Relaxed structures from a DFT study of randomly placed Ar atoms on Rh sites in Rh (Fm-3m); 2.9 per 100 lattice sites

They can include metastable forms, forms that only their symmetry keeps from distorting, and reference structures, such as a clean host or a free molecule. Many lattices were held, and may come from another functional. Learned potentials proposed many of the starting structures, and made any amorphous part.

A periodic cell (6 Ar and 202 Rh atoms), relaxed in PBEsol with the lattice free:
208
Lattice="3.7995 -9.4808 9.4804 3.7929 -7.5877 -11.3768 13.2783 5.6852 0.0047" pbc="T T T"
Rh 11.435 -5.672 -9.487
Rh 9.489 -3.773 -9.455
Rh 13.239 -3.734 -9.467
Rh 15.168 -1.898 -9.468
Rh 5.583 -7.502 -9.419
Rh 7.577 -5.629 -9.394
Rh 17.12 -3.727 -9.436
Rh 5.704 -5.664 -7.578
Rh 9.504 -5.676 -7.562
Rh 7.601 -3.77 -7.569
Rh 11.385 -3.785 -7.571
Rh 13.269 -1.888 -7.577
Rh 15.163 0.014 -7.556
Rh 5.662 -9.479 -7.523
Rh 9.524 -9.493 -7.532
Rh 3.781 -7.561 -7.545
Rh 11.407 -7.595 -7.541
Rh 7.601 -7.536 -7.537
Rh 13.227 -5.694 -7.515
Rh 17.136 -5.713 -7.491
Rh 15.167 -3.74 -7.518
Rh 5.701 -11.387 -5.668
Rh 9.482 -11.38 -5.684
Rh 7.599 -9.485 -5.705
Rh 11.39 -9.488 -5.667
Rh 5.701 -7.591 -5.682
Rh 9.488 -7.59 -5.672
Rh 13.274 -7.597 -5.665
Rh 17.077 -7.603 -5.665
Rh 3.856 -5.68 -5.739
Rh 7.595 -5.685 -5.67
Rh 11.379 -5.697 -5.665
Rh 15.171 -5.703 -5.686
Rh 5.702 -3.786 -5.699
Rh 9.495 -3.8 -5.682
Rh 13.267 -3.802 -5.673
Rh 17.074 -3.803 -5.658
Rh 7.605 -1.914 -5.722
Rh 11.379 -1.905 -5.694
Rh 15.171 -1.94 -5.719
Rh 13.207 0.009 -5.746
Rh 7.611 -0.061 -3.868
Rh 9.487 -13.262 -3.792
Rh 7.582 -11.372 -3.794
Rh 11.369 -11.365 -3.783
Rh 15.18 -11.386 -3.791
Rh 5.708 -9.5 -3.783
Rh 9.491 -9.491 -3.787
Rh 13.273 -9.486 -3.785
Rh 17.072 -9.482 -3.778
Rh 3.858 -7.642 -3.77
Rh 7.594 -7.598 -3.791
Rh 11.383 -7.596 -3.777
Rh 15.18 -7.59 -3.777
Rh 18.967 -7.59 -3.78
Rh 5.681 -5.699 -3.801
Rh 9.505 -5.702 -3.794
Rh 13.282 -5.701 -3.78
Rh 17.069 -5.696 -3.777
Rh 3.834 -3.787 -3.829
Rh 7.601 -3.819 -3.808
Rh 11.368 -3.813 -3.781
Rh 15.179 -3.786 -3.787
Rh 13.217 -1.968 -3.783
Rh 5.736 -1.906 -3.846
Rh 9.491 -1.915 -3.804
Rh 11.394 -0.02 -3.803
Ar 15.156 -0.034 -3.833
Rh 13.194 1.943 -3.81
Rh 5.816 0.041 -2.001
Rh 7.589 -17.02 -1.893
Rh 9.43 -15.102 -1.896
Rh 11.384 -13.29 -1.886
Rh 7.582 -13.247 -1.895
Rh 5.7 -11.387 -1.891
Rh 9.49 -11.374 -1.889
Rh 13.275 -11.366 -1.888
Rh 17.074 -11.363 -1.884
Rh 7.596 -9.49 -1.894
Rh 11.383 -9.482 -1.889
Rh 15.179 -9.476 -1.896
Rh 18.965 -9.464 -1.886
Rh 5.71 -7.608 -1.891
Rh 9.482 -7.596 -1.896
Rh 13.282 -7.591 -1.892
Rh 17.074 -7.584 -1.887
Rh 3.858 -5.701 -1.859
Rh 7.609 -5.728 -1.898
Rh 11.381 -5.71 -1.891
Rh 15.177 -5.698 -1.892
Rh 5.771 -3.867 -1.903
Rh 1.823 -3.838 -1.893
Rh 9.483 -3.822 -1.901
Rh 13.267 -3.816 -1.888
Rh 17.079 -3.81 -1.887
Rh 7.602 -1.889 -1.927
Rh 11.374 -1.938 -1.897
Rh 9.528 -0.064 -1.905
Rh 13.205 -0.039 -1.854
Rh 11.333 1.894 -1.875
Rh 13.258 3.789 -1.921
Rh 15.182 -13.2 -1.827
Rh 15.17 -1.974 -1.844
Ar 3.765 -1.912 -1.759
Rh 7.568 -15.133 0.012
Rh 9.486 -13.255 0.006
Rh 7.595 -11.37 0.001
Rh 11.387 -11.371 0.001
Rh 15.172 -11.348 0.014
Rh 5.694 -9.492 0.003
Rh 9.495 -9.486 0.001
Rh 13.291 -9.483 0.004
Rh 17.083 -9.472 0.004
Rh 3.801 -7.606 -0.001
Rh 7.6 -7.611 0.001
Rh 11.388 -7.598 -0.003
Rh 15.175 -7.582 -0.005
Rh 18.971 -7.582 0.008
Rh 5.722 -5.727 0.014
Rh 9.497 -5.711 0.002
Rh 13.274 -5.7 -0.002
Rh 17.074 -5.692 -0.003
Rh 3.802 -3.952 0.013
Rh 7.638 -3.852 -0.001
Rh 11.371 -3.816 0.004
Rh 15.173 -3.818 0.009
Rh 5.901 -1.994 -0.003
Rh 1.672 -1.945 -0.009
Rh 9.483 -1.927 0.003
Rh 13.264 -1.94 0.003
Rh 11.356 -0.064 -0.026
Rh 7.587 -0.026 0.038
Rh 15.153 -0.046 -0.026
Ar 3.868 0.06 -0.031
Rh 13.253 1.841 -0.043
Rh 9.514 1.895 0.035
Rh 5.733 1.964 0.043
Rh 11.381 3.853 -0.036
Ar 3.772 -1.874 1.745
Rh 7.591 -13.255 1.893
Rh 5.694 -11.364 1.879
Rh 9.487 -11.371 1.895
Rh 13.282 -11.372 1.904
Rh 7.591 -9.487 1.891
Rh 11.389 -9.478 1.889
Rh 15.171 -9.481 1.872
Rh 5.698 -7.599 1.903
Rh 9.492 -7.59 1.895
Rh 13.278 -7.585 1.886
Rh 17.06 -7.576 1.889
Rh 3.788 -5.693 1.908
Rh 7.604 -5.728 1.896
Rh 11.387 -5.699 1.889
Rh 15.177 -5.683 1.886
Rh 1.801 -3.869 1.899
Rh 5.762 -3.86 1.91
Rh 9.491 -3.811 1.9
Rh 13.272 -3.803 1.892
Rh 17.068 -3.79 1.892
Rh 7.587 -1.931 1.933
Rh 11.378 -1.897 1.911
Rh 15.182 -1.925 1.897
Rh 9.457 -0.061 1.903
Rh 13.311 -0.099 1.9
Rh 5.828 0.054 1.983
Ar 11.449 1.912 2.019
Rh 5.686 -13.208 3.73
Rh 7.597 -11.37 3.808
Rh 5.682 -9.479 3.778
Rh 9.493 -9.481 3.773
Rh 13.29 -9.486 3.78
Rh 3.793 -7.581 3.783
Rh 7.583 -7.582 3.77
Rh 11.396 -7.586 3.798
Rh 15.169 -7.582 3.766
Rh 5.686 -5.692 3.794
Rh 9.493 -5.682 3.776
Rh 13.283 -5.681 3.771
Rh 17.054 -5.681 3.768
Rh 3.791 -3.84 3.836
Rh 7.594 -3.809 3.809
Rh 11.386 -3.783 3.782
Rh 15.177 -3.789 3.79
Rh 9.48 -1.913 3.806
Rh 13.281 -1.912 3.804
Rh 15.175 -0.024 3.811
Rh 11.374 -0.078 3.871
Rh 5.642 -11.398 5.629
Rh 7.581 -9.436 5.642
Rh 9.443 -7.564 5.608
Rh 13.347 -7.588 5.618
Rh 11.386 -5.616 5.612
Rh 5.682 -7.57 5.67
Rh 3.795 -5.694 5.699
Rh 7.584 -5.667 5.668
Rh 15.166 -5.666 5.68
Rh 9.486 -3.787 5.69
Rh 13.292 -3.786 5.68
Rh 17.054 -3.785 5.663
Rh 11.383 -1.91 5.716
Rh 15.173 -1.897 5.694
Rh 5.568 -9.415 7.518
Rh 7.612 -7.519 7.5
Ar 11.441 -7.468 7.512
Rh 3.773 -7.548 7.572
Rh 9.429 -5.615 7.585
Rh 13.336 -5.613 7.589
Rh 15.182 -3.761 7.581

A periodic cell (6 Ar and 202 Rh atoms), relaxed in PBEsol with the lattice free:
208
Lattice="3.7902 -7.5897 -11.3825 -11.3874 3.7907 -7.5911 7.5846 11.3728 -3.7848" pbc="T T T"
Rh -0.014 7.573 -22.753
Rh -3.804 1.891 -20.857
Rh -1.93 3.806 -20.853
Rh -0.021 5.683 -20.851
Rh -5.716 -1.89 -18.963
Rh -3.811 -0.007 -18.96
Rh -3.817 3.785 -18.967
Rh -1.927 5.681 -18.97
Rh -0.029 7.575 -18.97
Rh -1.942 1.894 -18.942
Rh -0.036 3.795 -18.945
Rh 1.867 5.69 -18.945
Rh -5.717 -3.797 -17.07
Rh -7.608 -1.908 -17.082
Rh -3.821 -1.898 -17.058
Rh -5.709 -0.006 -17.075
Rh -1.919 -0.013 -17.052
Rh 1.895 0.005 -17.073
Rh -3.815 1.883 -17.077
Rh -0.022 1.891 -17.068
Rh 3.805 1.892 -17.053
Rh -1.924 3.788 -17.068
Rh 1.89 3.783 -17.065
Rh 5.697 3.788 -17.054
Rh -3.823 5.667 -17.08
Rh -0.027 5.674 -17.087
Rh 3.801 5.681 -17.068
Rh -1.941 7.571 -17.097
Rh 1.871 7.569 -17.061
Rh -0.054 9.463 -17.099
Rh 1.821 9.484 -15.256
Rh -3.81 -3.802 -15.175
Rh -5.718 -1.905 -15.188
Rh -1.901 -1.886 -15.164
Rh 1.902 -1.88 -15.156
Rh -7.621 -0.011 -15.207
Rh -3.808 -0.004 -15.164
Rh 0.012 0.01 -15.178
Rh 3.797 0.001 -15.162
Rh -5.721 1.88 -15.191
Rh -1.911 1.896 -15.18
Rh 1.901 1.892 -15.175
Rh 5.693 1.891 -15.16
Rh -3.83 3.782 -15.206
Rh -0.012 3.766 -15.191
Rh 3.8 3.782 -15.176
Rh 7.594 3.777 -15.161
Rh 1.887 5.612 -15.241
Rh -1.92 5.662 -15.205
Rh 5.702 5.672 -15.182
Rh -3.826 7.562 -15.191
Rh -0.089 7.558 -15.249
Rh 3.856 7.594 -15.244
Rh -1.932 9.471 -15.163
Rh -0.001 -3.78 -15.144
Rh -5.785 0.005 -13.354
Ar 1.988 7.601 -13.362
Rh -0.002 -5.692 -13.264
Rh -1.886 -3.795 -13.291
Rh 1.902 -3.784 -13.26
Rh -3.811 -1.949 -13.342
Rh 0.013 -1.891 -13.278
Rh 3.793 -1.881 -13.258
Rh -1.839 -0.002 -13.339
Rh 1.895 0.008 -13.272
Rh 5.69 -0.001 -13.27
Rh -7.61 1.885 -13.3
Rh -3.816 1.946 -13.35
Rh 0.002 1.902 -13.277
Rh 3.793 1.891 -13.278
Rh 7.576 1.891 -13.269
Rh -5.727 3.781 -13.301
Rh -1.919 3.766 -13.314
Rh 1.904 3.799 -13.288
Rh 5.697 3.774 -13.279
Rh 9.478 3.784 -13.273
Rh -0.042 5.619 -13.317
Rh 3.857 5.616 -13.276
Rh -3.832 5.656 -13.314
Rh 7.585 5.674 -13.276
Rh -1.897 7.495 -13.349
Rh -5.733 7.561 -13.305
Rh 5.676 7.561 -13.272
Rh -3.871 9.469 -13.344
Rh -0.048 9.494 -13.315
Rh -1.927 11.406 -13.318
Rh -1.914 5.637 -11.46
Rh -3.934 7.501 -11.459
Rh 1.89 -5.688 -11.381
Rh 0.012 -3.802 -11.376
Rh 3.796 -3.801 -11.378
Rh -1.83 -1.952 -11.391
Rh 1.894 -1.895 -11.384
Rh 5.688 -1.902 -11.376
Rh -7.601 -0.001 -11.404
Ar -3.773 0.002 -11.423
Rh -0.016 0.008 -11.388
Rh 3.792 -0.011 -11.392
Rh -9.507 1.893 -11.399
Rh -5.76 1.938 -11.368
Rh 1.898 1.892 -11.385
Rh 5.684 1.886 -11.378
Rh -1.838 1.962 -11.382
Rh -7.618 3.801 -11.39
Rh -3.814 3.766 -11.408
Rh 0.017 3.797 -11.386
Rh 3.803 3.778 -11.387
Rh 7.58 3.782 -11.378
Rh -5.736 5.676 -11.415
Rh 5.701 5.668 -11.379
Rh 9.463 5.676 -11.39
Rh 0.1 7.479 -11.426
Rh 7.58 7.575 -11.38
Rh -5.684 9.481 -11.374
Rh -3.852 11.426 -11.377
Rh -0.039 11.351 -11.36
Rh -1.89 13.24 -11.362
Rh 1.921 5.623 -11.344
Rh 3.859 7.568 -11.313
Ar -1.969 9.327 -11.321
Rh 1.86 9.555 -11.32
Rh 1.901 -3.804 -9.489
Rh 0.012 -1.92 -9.497
Rh 3.784 -1.899 -9.498
Rh -5.752 -0.067 -9.5
Rh 1.899 -0.008 -9.5
Rh 5.676 -0.01 -9.497
Rh -7.653 1.903 -9.528
Rh 0 1.899 -9.458
Rh 3.797 1.892 -9.506
Rh -3.757 1.952 -9.499
Rh -9.502 3.794 -9.476
Rh -5.728 3.839 -9.547
Rh -1.89 3.846 -9.489
Rh 1.925 3.774 -9.482
Rh 5.688 3.778 -9.491
Rh -3.862 5.637 -9.508
Rh -7.604 5.695 -9.467
Rh 0.066 5.651 -9.483
Rh 3.818 5.683 -9.475
Rh 7.579 5.676 -9.486
Rh -5.689 7.574 -9.474
Rh 1.897 7.581 -9.5
Rh 5.706 7.579 -9.47
Rh 9.465 7.568 -9.488
Rh 3.799 9.466 -9.463
Rh -3.727 -1.888 -9.445
Rh -1.831 -0.004 -9.436
Ar -1.935 7.578 -9.396
Rh -3.932 9.545 -9.402
Rh 0.101 9.537 -9.389
Rh -1.909 11.41 -9.417
Rh 1.925 11.351 -9.398
Rh -0.062 13.282 -9.412
Rh 1.96 1.893 -7.651
Rh -1.867 -1.914 -7.578
Rh 1.895 -1.913 -7.605
Rh -3.729 -0.058 -7.604
Rh 0.024 -0.058 -7.632
Rh 3.786 -0.015 -7.604
Ar -5.648 1.94 -7.566
Rh -1.962 1.916 -7.632
Rh 5.668 1.879 -7.601
Rh -7.664 3.838 -7.576
Rh 0.02 3.84 -7.63
Rh 3.8 3.785 -7.585
Rh -3.738 3.873 -7.567
Rh -5.721 5.661 -7.583
Rh 1.917 5.686 -7.581
Rh 5.679 5.682 -7.6
Rh 3.802 7.579 -7.577
Rh 7.564 7.577 -7.594
Rh 5.689 9.471 -7.563
Rh 0.011 11.392 -7.552
Rh -1.873 5.651 -7.505
Rh -3.883 7.582 -7.515
Rh 0.075 7.578 -7.508
Rh 1.926 9.474 -7.541
Rh -1.898 9.552 -7.515
Rh 3.814 11.37 -7.55
Rh 0.01 -1.88 -5.681
Rh -1.933 -0.059 -5.675
Rh 1.934 -0.063 -5.701
Ar 0.005 1.9 -5.698
Rh 3.748 1.888 -5.699
Rh 1.956 3.849 -5.675
Rh -1.932 3.859 -5.651
Rh -3.803 5.702 -5.672
Rh 0.028 5.674 -5.664
Rh 3.805 5.696 -5.681
Rh 1.918 7.589 -5.662
Rh 5.679 7.575 -5.676
Rh 3.8 9.478 -5.671
Rh 7.584 9.465 -5.667
Rh 5.69 11.367 -5.661
Rh -3.703 1.892 -5.611
Rh -5.697 3.855 -5.621
Rh -5.677 1.9 -3.809
Rh 3.793 3.803 -3.78
Rh 1.91 5.695 -3.769
Rh 3.789 7.585 -3.782
Rh 5.679 9.488 -3.773
Rh -0.007 -0.046 -3.73
Rh -1.926 1.912 -3.721
Rh 1.946 1.901 -3.731
Rh 0.009 3.857 -3.717
Rh -0.005 1.899 -1.911
Rh 1.899 3.802 -1.88

A periodic cell (6 Ar and 202 Rh atoms), relaxed in PBEsol with the lattice free:
208
Lattice="0.0039 7.5915 11.3879 0.0011 -11.3821 7.5884 15.1602 0.0014 0.0043" pbc="T T T"
Rh 15.158 -1.896 1.718
Rh 1.831 0.146 1.825
Rh 13.238 0.063 1.837
Rh 7.565 -1.903 1.907
Rh 11.318 -1.898 1.865
Rh 5.743 0.039 1.9
Rh 9.47 0 1.903
Ar 3.679 -1.888 2.036
Rh 9.46 -5.693 3.802
Rh 0.012 -3.954 3.799
Rh 7.585 -3.802 3.808
Rh 11.321 -3.823 3.804
Ar 1.701 -1.89 3.796
Rh 9.495 -1.89 3.802
Ar 13.464 -1.902 3.758
Rh 7.592 0.015 3.805
Rh 11.333 0.043 3.801
Rh 15.154 0.178 3.804
Rh 1.906 1.926 3.808
Rh 5.729 1.909 3.805
Rh 9.471 1.909 3.807
Rh 13.223 1.888 3.804
Rh 13.231 -5.616 3.871
Rh 3.859 -3.906 3.867
Rh 5.75 -1.89 3.864
Rh 3.848 0.118 3.871
Rh 5.719 -7.588 5.698
Rh 9.459 -7.592 5.705
Rh 13.236 -7.587 5.681
Rh 3.826 -5.7 5.725
Rh 7.588 -5.69 5.714
Rh 11.346 -5.687 5.72
Rh 15.155 -5.689 5.734
Rh 5.718 -3.797 5.714
Rh 9.472 -3.789 5.703
Rh 3.858 -1.892 5.723
Rh 7.601 -1.89 5.708
Rh 11.33 -1.888 5.729
Rh 5.714 0.014 5.713
Rh 9.477 0.009 5.7
Rh 3.814 1.918 5.724
Rh 7.595 1.905 5.71
Rh 11.355 1.908 5.711
Rh 15.152 1.919 5.73
Rh 5.71 3.797 5.705
Rh 13.241 3.798 5.704
Rh 1.91 -7.515 5.77
Rh 1.918 -3.857 5.763
Rh 13.245 -3.828 5.773
Rh 1.909 0.059 5.762
Rh 13.251 0.058 5.758
Rh 1.902 3.752 5.763
Rh 15.155 -1.894 5.867
Rh 1.894 -9.468 7.529
Rh 5.714 -9.485 7.599
Rh 9.472 -9.488 7.591
Rh 13.23 -9.466 7.578
Rh 3.821 -7.582 7.586
Rh 7.598 -7.589 7.589
Rh 11.345 -7.586 7.594
Rh 15.135 -7.581 7.589
Rh 1.906 -5.692 7.645
Rh 5.715 -5.693 7.598
Rh 9.47 -5.69 7.604
Rh 13.235 -5.698 7.61
Rh 0.003 -3.807 7.616
Rh 3.825 -3.788 7.602
Rh 7.594 -3.795 7.604
Rh 11.34 -3.791 7.607
Rh 1.929 -1.885 7.57
Rh 5.71 -1.89 7.602
Rh 9.462 -1.893 7.599
Rh 13.243 -1.899 7.583
Rh 3.816 0.013 7.612
Rh 7.597 0.01 7.605
Rh 11.358 0.006 7.602
Rh 15.152 0.014 7.617
Rh 1.901 1.908 7.612
Rh 5.705 1.904 7.597
Rh 9.476 1.906 7.592
Rh 13.254 1.912 7.608
Rh 3.811 3.802 7.596
Rh 7.589 3.804 7.591
Rh 11.358 3.811 7.591
Rh 15.151 3.806 7.597
Rh 1.906 -7.648 9.411
Rh 15.094 -5.697 9.448
Rh 1.914 -3.743 9.436
Rh 3.815 -9.504 9.477
Rh 7.596 -9.475 9.482
Rh 11.353 -9.478 9.477
Rh 15.13 -9.45 9.462
Rh 5.706 -7.592 9.492
Rh 9.467 -7.59 9.498
Rh 13.241 -7.587 9.483
Rh 3.871 -5.687 9.45
Rh 7.586 -5.691 9.499
Rh 11.351 -5.693 9.499
Rh 5.709 -3.788 9.493
Rh 9.469 -3.795 9.498
Rh 13.247 -3.803 9.479
Rh 0.004 -1.903 9.479
Rh 3.808 -1.895 9.483
Rh 7.583 -1.894 9.486
Rh 11.368 -1.899 9.485
Rh 1.919 0 9.471
Rh 5.705 0.007 9.488
Rh 9.465 0.004 9.483
Rh 13.254 0.008 9.514
Rh 3.817 1.892 9.475
Rh 7.587 1.905 9.489
Rh 11.349 1.904 9.482
Rh 15.16 1.9 9.474
Rh 1.902 3.784 9.467
Rh 5.703 3.795 9.488
Rh 9.472 3.796 9.487
Rh 13.248 3.796 9.47
Rh 3.802 5.693 9.519
Rh 7.598 5.694 9.483
Rh 11.361 5.693 9.492
Rh 15.146 5.692 9.475
Ar 1.896 -5.777 11.326
Rh 13.249 -1.946 11.327
Rh 0.06 -0.012 11.303
Rh 11.318 -0.011 11.333
Rh 1.911 1.881 11.33
Rh 13.25 1.935 11.309
Rh 3.814 3.756 11.331
Rh 15.146 3.779 11.341
Rh 1.859 5.683 11.32
Rh 3.861 -7.648 11.393
Rh 7.593 -7.592 11.394
Rh 11.365 -7.587 11.39
Rh 15.084 -7.642 11.397
Rh 5.682 -5.689 11.391
Rh 9.471 -5.687 11.387
Rh 13.274 -5.692 11.388
Rh 7.584 -3.79 11.388
Rh 11.358 -3.8 11.383
Rh 15.121 -3.768 11.37
Rh 3.853 -3.749 11.382
Rh 1.911 -1.931 11.407
Rh 5.716 -1.883 11.383
Rh 9.47 -1.902 11.387
Rh 3.812 -0.003 11.372
Rh 7.588 -0.005 11.384
Rh 5.702 1.896 11.382
Rh 9.472 1.904 11.38
Rh 7.585 3.794 11.385
Rh 11.35 3.8 11.379
Rh 5.735 5.691 11.354
Rh 9.462 5.694 11.381
Rh 13.238 5.7 11.386
Rh 7.593 7.59 11.39
Rh 11.344 7.591 11.386
Rh 0.006 -1.94 13.239
Rh 3.851 -1.888 13.239
Rh 1.895 0.044 13.212
Rh 0.042 1.91 13.245
Rh 1.857 3.679 13.186
Rh 13.251 3.708 13.217
Rh 9.477 -7.578 13.286
Rh 3.847 -5.685 13.324
Rh 7.594 -5.681 13.276
Rh 11.362 -5.686 13.279
Rh 15.103 -5.696 13.326
Rh 1.908 -3.802 13.276
Rh 5.704 -3.79 13.286
Rh 9.467 -3.8 13.282
Rh 13.256 -3.776 13.28
Rh 7.589 -1.894 13.29
Rh 11.322 -1.945 13.284
Rh 5.705 0.006 13.279
Rh 9.491 0.001 13.282
Ar 13.286 0.021 13.295
Rh 3.818 1.914 13.269
Rh 7.601 1.886 13.277
Rh 11.302 1.944 13.279
Rh 5.743 3.757 13.281
Rh 9.46 3.807 13.288
Rh 1.904 -5.664 15.15
Rh 5.718 -5.698 15.187
Rh 9.467 -5.685 15.185
Rh 13.242 -5.701 15.199
Rh 3.853 -3.842 15.184
Rh 7.587 -3.79 15.178
Rh 11.357 -3.8 15.179
Rh 15.108 -3.841 15.182
Rh 13.266 -1.953 15.23
Rh 5.685 -1.895 15.176
Rh 9.474 -1.904 15.181
Ar 1.907 -1.838 15.243
Rh 7.595 0.008 15.183
Rh 11.31 0.009 15.238
Rh 3.867 0.065 15.185
Rh 15.159 0.056 15.244
Rh 1.923 1.887 15.185
Rh 5.735 1.891 15.186
Rh 1.898 -3.835 17.113
Rh 5.711 -3.795 17.08
Rh 9.475 -3.789 17.075
Rh 13.24 -3.8 17.086
Rh 3.878 -1.882 17.115
Rh 7.59 -1.9 17.077
Rh 11.351 -1.897 17.078
Rh 15.084 -1.889 17.121
Rh 3.814 -3.754 18.929
Rh 15.141 -3.767 18.946
